Formula, Space group, Theory, Average electron effective mass [m_e]
LiSbOSe, R3m, vdW-DF-C09, 0.37